DFT results

r2SCAN+rVV10 predicts that substitutional zinc on the lithium site (site 1 of 2) in Föppl-structure LiO (1 in every 36 substituted) has a cell spin magnetic moment of 1 μ_B and a largest local spin magnetic moment μ_spin of 0.081 μ_B.
MACE-MPA-0 (machine-learned potential) gives the (001) surface of CaRhSn2 (Cmcm) (3.7 Å film) a surface formation energy of 0.84 J/m^2.